Computed values

Task: estimate the transition-state theory on optB88-vdW//r2SCAN+rVV10 result for the reaction [C5H7O2]* + Mo(MeCp)(CO)2(NO) → [C5H7O2]Mo(MeCp)(CO)(NO)* + CO (Mo(MeCp)(CO)2(NO) = dicarbonyl(methylcyclopentadienyl)(nitrosyl)molybdenum) at a full inhibitor layer of acetylacetone (enol) (bound by Hacac + NH2* → C5H7O2* + NH3; 3.4 per nm²) on a-Si₃N₄ slab terminated by NH₂ (4.3 nm⁻²) and NH (4.3 nm⁻²) (1.16 nm² supercell, gas pressure 10 Pa) (remark: not checked against measurements; from a constrained structure, not a true saddle; its edge-sharing tetrahedra may be unusually reactive; one patch of a glass that a learned potential made; the slab has a lower form; with estimated vibrations).
Answer: Arrhenius activation energy of the reaction from the adsorbed state (250 °C) 1.60 eV, log10 of the rate constant of the reaction from the adsorbed state in s⁻¹ (250 °C) -3.1, log10 of the reverse rate constant in s⁻¹ (250 °C) 7.3 and log10 of the reaction probability per collision (250 °C) -14.2

Task: estimate the transition-state theory on r2SCAN+rVV10 result for the reaction OH* + HexSH → C6H13S* + H2O (HexSH = hexanethiol) on amorphous SiO₂ with 4.1×10¹⁴ OH/cm² (1.45 nm² supercell, gas pressure 10 Pa) (remark: this method missed its lab check on sticking probabilities; one patch of a glass that a learned potential made; the slab has a lower form).
Answer: Arrhenius activation energy of the reaction from the adsorbed state (250 °C) 1.60 eV, log10 of the prefactor of the reaction from the adsorbed state in s⁻¹ (250 °C) 12.3, log10 of the rate constant of the reaction from the adsorbed state in s⁻¹ (250 °C) -3.0, log10 of the reverse rate constant in s⁻¹ (250 °C) 5.5 and log10 of the reaction probability per collision (250 °C) -12.0

Task: estimate the transition-state theory on r2SCAN+rVV10 result for the reaction O-H* + Hf(MeCp)2Me(OMe) → O-Hf(MeCp)2(OMe)* + CH4 (Hf(MeCp)2Me(OMe) = methoxo(methyl)bis(methylcyclopentadienyl)hafnium) on amorphous Al2O3 with 7.2 OH per nm² (2.22 nm² cell, gas at 10 Pa) (remark: this method missed its lab check on sticking probabilities; includes a rearrangement of the surface; one patch of a glass that a learned potential made; the slab has a lower form).
Answer: Arrhenius activation energy of the reaction from the adsorbed state (250 °C) 0.56 eV, log10 of the prefactor of the reaction from the adsorbed state in s⁻¹ (250 °C) 13.2 and log10 of the rate constant of the reaction from the adsorbed state in s⁻¹ (250 °C) 7.8

Task: estimate the transition-state theory on r2SCAN+rVV10 result for the reaction Hf(NEtMe)4 → C12H31HfN4* + H* (by C-H scission, with further changes of bonds; Hf(NEtMe)4 = tetrakis(ethylmethylamido)hafnium) on bare C54-TiSi2(001) (1.57 nm² cell, gas at 10 Pa) (remark: this method missed its lab check on sticking probabilities; includes a rearrangement of the surface; other bonds change too; the slab has a lower form).
Answer: Arrhenius activation energy of the reaction from the adsorbed state (250 °C) 1.00 eV, log10 of the prefactor of the reaction from the adsorbed state in s⁻¹ (250 °C) 11.6 and log10 of the rate constant of the reaction from the adsorbed state in s⁻¹ (250 °C) 2.0

Q: What does transition-state theory on r2SCAN+rVV10 give for the reaction Mo(CO)6 → Mo(CO)5* + CO* at a full inhibitor layer of (dimethylamino)trimethylsilane (bound by SiMe3(NMe2) → SiC5H14N* + ½ H2; 2.0 per nm²) on clean Mo(110) (1.54 nm² supercell, gas pressure 10 Pa) (remark: not checked against measurements; from a constrained structure, not a true saddle; its electronic state is in doubt; the inhibitors move aside, over an unknown barrier; the rate leaves out the wait in a deeper state, so may be far too fast; the top may be a constrained point on the way into the layer; with estimated vibrations)?
A: The Arrhenius activation energy of the reaction from the adsorbed state (250 °C) is 0.51 eV, the log10 of the prefactor of the reaction from the adsorbed state in s⁻¹ (250 °C) is 10.8 and the log10 of the rate constant of the reaction from the adsorbed state in s⁻¹ (250 °C) is 5.9.

Task: estimate the transition-state theory on rev-vdW-DF2//r2SCAN+rVV10 result for the reaction [C5H7O2]* + HfCp(NMe2)3 → NMe2* + [C5H7O2]Hf(C5H5)(NMe2)2* (HfCp(NMe2)3 = (cyclopentadienyl)tris(dimethylamido)hafnium) at a full inhibitor layer of acetylacetone (enol) (bound by Hacac + OH* → C5H7O2* + H2O; 3.3 per nm²) on amorphous HfO₂ with 6.7×10¹⁴ OH/cm² (1.19 nm² supercell, gas pressure 10 Pa) (remark: not checked against measurements; a higher saddle may lie on the way; from a constrained structure, not a true saddle; one patch of a glass that a learned potential made; with estimated vibrations).
Answer: Arrhenius activation energy of the reaction from the adsorbed state (250 °C) 2.25 eV, log10 of the rate constant of the reaction from the adsorbed state in s⁻¹ (250 °C) -13.6, log10 of the reverse rate constant in s⁻¹ (250 °C) 2.1 and log10 of the forward rate per site in s⁻¹, ignoring the reverse reaction (250 °C) -23.9

Task: estimate the transition-state theory on r2SCAN+rVV10 result for the reaction [C2H5O]* + Ru(tmm)(CO)3 → [C2H5O]Ru(tmm)(CO)2* + CO (Ru(tmm)(CO)3 = tricarbonyl(trimethylenemethane)ruthenium) at a full inhibitor layer of ethanol (bound by EtOH + OH* → C2H5O* + H2O; 4.7 per nm²) on amorphous Ta₂O₅ with 4.7×10¹⁴ OH/cm² (1.27 nm² supercell, gas pressure 10 Pa) (remark: not checked against measurements; from a constrained structure, not a true saddle; one patch of a glass that a learned potential made; the slab has a lower form; the true top may be higher; with estimated vibrations).
Answer: Arrhenius activation energy of the reaction from the adsorbed state (250 °C) 2.07 eV, log10 of the prefactor of the reaction from the adsorbed state in s⁻¹ (250 °C) 12.8, log10 of the rate constant of the reaction from the adsorbed state in s⁻¹ (250 °C) -7.2 and log10 of the reaction probability per collision (250 °C) -20.8

Task: estimate the transition-state theory on optB88-vdW//r2SCAN+rVV10 result for the reaction Mo(NtBu)2(NMe2)2 → Mo(NtBu)2(NMe2)* + NMe2* (Mo(NtBu)2(NMe2)2 = bis(tert-butylimido)bis(dimethylamido)molybdenum) at a full inhibitor layer of pyridine (bound by pyridine → C5H4N* + ½ H2; 4.5 per nm²) on bare TiN(100) (1.78 nm² cell, gas at 10 Pa) (remark: not checked against measurements; a structure isn't fully relaxed; from a constrained structure, not a true saddle; with estimated vibrations).
Answer: Arrhenius activation energy of the reaction from the adsorbed state (250 °C) 4.11 eV, log10 of the rate constant of the reaction from the adsorbed state in s⁻¹ (250 °C) -31.0 and log10 of the reaction probability per collision (250 °C) -42.6

Q: What does transition-state theory on optB88-vdW//r2SCAN+rVV10 give for the reaction EtI → C2H4* + I* + H* (in which further bonds part too; EtI = iodoethane) on clean W(110) (1.13 nm² supercell, gas pressure 10 Pa) (remark: r2SCAN+rVV10 missed its lab check on sticking probabilities; a structure isn't fully relaxed)?
A: The Arrhenius activation energy of the reaction from the adsorbed state (250 °C) is 0.12 eV, the log10 of the rate constant of the reaction from the adsorbed state in s⁻¹ (250 °C) is 11.4 and the log10 of the reaction probability per collision (250 °C) is 0.0.

Q: What does transition-state theory on r2SCAN+rVV10 give for the reaction Ge2H6 → GeH2(GeH3)* + H* (opening one of the surface's Si-Si bonds) on Si(100)-2×1:H, with a single H on every dimer atom (1.18 nm² supercell, gas pressure 10 Pa) (remark: this method missed its lab check on sticking probabilities)?
A: The Arrhenius activation energy of the reaction from the adsorbed state (250 °C) is 2.19 eV, the log10 of the prefactor of the reaction from the adsorbed state in s⁻¹ (250 °C) is 12.8, the log10 of the rate constant of the reaction from the adsorbed state in s⁻¹ (250 °C) is -8.3, the log10 of the reverse rate constant in s⁻¹ (250 °C) is -9.7 and the log10 of the reaction probability per collision (250 °C) is -21.9.

Q: What does transition-state theory on rev-vdW-DF2//r2SCAN+rVV10 give for the reaction HfCl4 → HfCl3* + Cl* at a full inhibitor layer of (dimethylamino)trimethylsilane (bound by SiMe3(NMe2) → SiC5H14N* + ½ H2; 1.9 per nm²) on clean Ru(0001) (1.57 nm² supercell, gas pressure 10 Pa) (remark: not checked against measurements; from a constrained structure, not a true saddle; the inhibitors move aside, over an unknown barrier; the top may be a constrained point on the way into the layer; with estimated vibrations)?
A: The Arrhenius activation energy of the reaction from the adsorbed state (250 °C) is 0.78 eV, the log10 of the rate constant of the reaction from the adsorbed state in s⁻¹ (250 °C) is 5.4, the log10 of the reverse rate constant in s⁻¹ (250 °C) is -3.5 and the log10 of the reaction probability per collision (250 °C) is -8.8.

Task: estimate the transition-state theory on r2SCAN+rVV10 result for the reaction Ru(EtCp)2 → C14H17Ru* + H* (by C-H scission; Ru(EtCp)2 = bis(ethylcyclopentadienyl)ruthenium) at a full inhibitor layer of aniline (bound by aniline → C6H6N* + ½ H2; 2.0 per nm²) on bare Co(0001) (1.47 nm² cell, gas at 10 Pa) (remark: not checked against measurements; the inhibitors move aside, over an unknown barrier; with estimated vibrations).
Answer: Arrhenius activation energy of the reaction from the adsorbed state (250 °C) 1.17 eV, log10 of the prefactor of the reaction from the adsorbed state in s⁻¹ (250 °C) 13.1, log10 of the rate constant of the reaction from the adsorbed state in s⁻¹ (250 °C) 1.8, log10 of the reverse rate constant in s⁻¹ (250 °C) -0.9 and log10 of the reaction probability per collision (250 °C) -9.1